DFT results

trigonal Au4Ge4Bi3Sb (space group #156) was studied in DFT (r2SCAN) (remark: doubtful: the cell and its end members may not have kept one structure), where its ΔH_mix relative to AuGeBi (P3m1) and AuGeSb (P3m1) equals 4.041 meV atom⁻¹.